DFT results

Crystal, Symmetry, System, Theory, Remark, Substitutional energy [eV]
Cu3SbS4, Pmn21, "In substituting for Cu (site 2 of 2), 1 in 12", HSE, -, 0.1
alpha-phosphorus(V) nitride, C2/c, "Se at the N position (site 2 of 3), 1/20 substitution", DFT-LDA, doubtful: it includes the strain energy of another functional's geometry, 5.1
cubic NbRhCuIn, F4̄3m, "vanadium at the Nb position, 1/8 substitution", GGA-PBEsol, -, 0.6
Ta7Mo, P4/mmm, "Hf substituting for Mo, 1 in 4", PET-OMat-S (machine-learned potential), -, 0.5
orthorhombic Co₂NiCuAl₄, Pmm2, "Rh at the Co position (site 1 of 2), 1/8 substitution", HSE, -, -1.8
AsO2, -, "Se substituting for O (site 1 of 3) in a sheet, 1 in 16", MACE-MPA-0 (machine-learned potential), -, 2.7
monoclinic Sn₅Ge₈C, Cm, "Pb at the Sn position (site 5 of 5), 1/15 substitution", r2SCAN+rVV10, -, 0.6
In3GaS4, Pm, "Se substituting for S (site 4 of 4), 1 in 16", vdW-DF-cx, doubtful: it includes the strain energy of another functional's geometry, 0.4
monoclinic Ag₄Cu₅, Cm, "Pd at the Cu position (site 2 of 5), 1/20 substitution", DFT-LDA, doubtful: it includes the strain energy of another functional's geometry, -0.3
AlB2-type tantalum diboride, P6/mmm, "W at the Ta position, 1/8 substitution", r²SCAN, -, 1.9
C11b molybdenum digermanide, -, "Sc at the Ge position, 1/18 substitution", r²SCAN, -, -0.5
hexagonal Rb₆HgS₄, P6₃mc, "Br at the S position (8-fold site), 1/16 substitution", r²SCAN, -, -0.1